DFT results

hydroxylated α-cristobalite SiO₂(101) (single silanols, 4.9 OH/nm²), band of the umbrella of CH3 bonded to Si (3 modes per cell) at the reacting site before the step O-SiMe3* + HfCl4 → O-HfCl3* + SiMe3Cl (earlier: SiMe3(NMe2) binds at O-H and loses NMe2 as HNMe2), in-plane cell area of 1.6 nm²
functional: PBEsol
remark: not checked against measurements
IR intensity per cell from the dynamic dipole normal to the surface: 20 km/mol